Computed values

* CdMnO3 (space group R-3): r2SCAN+U electron effective mass 2.00 m0
* U2PtC2 (space group I4/mmm): DFT-r2SCAN reflectance at a wavelength of 450 nm 45 %, reflectance at a wavelength of 550 nm 47 %, reflectance at a wavelength of 633 nm 43 %, reflectance at a wavelength of 650 nm 43 %
* LaRh2GaP (space group P4/nmm): DFT-r2SCAN volume per atom 17.6 A^3/atom
* Sr2AuZn4Si3 (space group P-4m2): DFT-r2SCAN maximum ρλ over the transport axes 51.0 ×10⁻¹⁶ Ω m²
* Pt4Ag5 (space group Cm): DFT-r2SCAN modulus of rigidity (G) 46.6 GPa, Young's modulus E 127 GPa, Poisson ratio (ν) 0.37, calculated density 15 g/cm3, K 158 GPa, elastic anisotropy index Aᵁ 0.91
* Pd6Zn5Si (space group Immm): DFT-r2SCAN calculated bandgap 0.00 eV
* K2Cu2MnTe4 (space group C2/m): r2SCAN + SOC magnetocrystalline anisotropy coefficient 2.44 MJ/m³, magneto-crystalline anisotropy energy E_MCA 3.7 meV per magnetic atom, spin magnetization μ₀M 0.18 T
* Ba6ZnIn3 (space group P21/m): DFT-r2SCAN DOS at the Fermi level 0.57 per eV per atom